{"formula": "YIn3Cl6", "sg": "P21/c", "xc": "G0W0 with the Bethe-Salpeter equation (from r2SCAN)", "lowest direct exciton energy (G0W0+BSE) [eV]": 4.16, "calculated exciton binding energy included in the optical gap [eV]": 0.61}
{"formula": "LaSb5O12", "sg": "R-3m", "xc": "r2SCAN meta-GGA", "density [g/cm³]": 6.12, "energy above the lowest-energy combination of other phases [meV per atom]": -21, "cohesive energy per atom [eV/atom]": 4.70}
{"formula": "BaSrRh4Ge4", "sg": "P4/mmm", "case": "NM calculation", "xc": "r2SCAN meta-GGA", "rigidity modulus [GPa]": 50, "Young's modulus [GPa]": 123}
{"formula": "Li2SrEuF6", "sg": "R32", "xc": "r2SCAN+U, with Eu²⁺ and U = 5 eV", "r2SCAN+U band gap including 4f electrons [eV]": 4.26}
{"formula": "YNi3B", "sg": "Pm-3m", "xc": "r2SCAN meta-GGA", "rigidity modulus [GPa]": 23.4, "Young's modulus [GPa]": 67}
{"formula": "Dy2Ga7Ge5", "sg": "P1", "xc": "r2SCAN meta-GGA", "density [g/cm³]": 6.23, "energy above the lowest-energy combination of other phases [meV per atom]": 51, "N(E_F) [per eV per atom]": 0.27}
{"formula": "TlSr2RuO6", "sg": "C2/m", "xc": "r2SCAN meta-GGA", "enthalpy of formation [eV/atom]": -1.9}
{"formula": "Sr2FeAuO6", "sg": "C2/m", "xc": "r2SCAN+U", "density [g/cm³]": 7.06}
{"formula": "CsInBr2", "sg": "Cmcm", "xc": "r2SCAN+rVV10", "net spin moment [μB/atom]": 0.0}
{"formula": "NiAs-type vanadium phosphide", "xc": "r2SCAN meta-GGA", "maximum spin polarization of the current over all directions [%]": 0.0, "maximal altermagnetic spin-splitting energy [eV]": 0.00, "avg. altermagnetic splitting ΔE_avg [eV]": 0.000, "stabilization energy of the best altermagnetic state over the best non-altermagnetic state [meV per magnetic atom]": -101.2}
{"formula": "half-Heusler HfIrBi", "sg": "F-43m", "xc": "DFT (PBE)", "calculated band-gap energy [eV]": 0.0}
{"formula": "AlO(OH)", "sg": "Pmn21", "xc": "r2SCAN meta-GGA", "net spin moment [μB/atom]": 0.0}
{"formula": "zircon scandium vanadate", "xc": "r2SCAN meta-GGA", "enthalpy of formation [eV/atom]": -3.1}
{"formula": "Tb2NiSb4", "sg": "P-4m2", "xc": "r2SCAN meta-GGA", "enthalpy of formation [eV/atom]": -0.9}
{"formula": "Ta3Te2Se4", "sg": "P3m1", "xc": "optB86b-vdW", "enthalpy of formation [eV/atom]": -0.6}
{"formula": "Ba3SrCuO5", "sg": "Imm2", "xc": "r2SCAN meta-GGA", "maximum atomic magnetic moment μ_max [μ_B]": 0.43, "saturation magnetization [T]": 0.00, "E(lowest non-FM order) − E(FM) [meV per magnetic atom]": -65}
{"formula": "CsZnAsS4", "sg": "I-4", "xc": "r2SCAN+rVV10", "enthalpy of formation [eV/atom]": -0.7}
{"formula": "RbNaBe2F6", "sg": "P21", "xc": "PBEsol, Reuss's bound at 300 K", "PBEsol Reuss bulk modulus K_R at 300 K [GPa]": 22}
{"formula": "yttrium monohydride", "sg": "Fm-3m", "xc": "r2SCAN meta-GGA", "cell volume per atom [Å^3/atom]": 17}
{"formula": "Heusler YAu2In", "sg": "Fm-3m", "case": "(111) surface", "xc": "r2SCAN meta-GGA", "surface energy per unit area [J/m²]": 1.1}
{"formula": "KGaSn2S6", "sg": "P1", "xc": "HSE06 hybrid DFT", "calculated smallest direct gap [eV]": 3.06}
{"formula": "LiIn2SbO6", "sg": "P21", "xc": "r2SCAN meta-GGA", "density [g/cm³]": 6.35, "cohesive energy per atom [eV/atom]": 4.43}
{"formula": "RbAc2AsS2", "sg": "P-3m1", "xc": "r2SCAN+rVV10", "enthalpy of formation [eV/atom]": -2.0}
{"formula": "potassium chloride", "xc": "DD-RSH-CAM", "calculated band-gap energy [eV]": 9.2, "observed": "band gap = 8.4 eV (direct)"}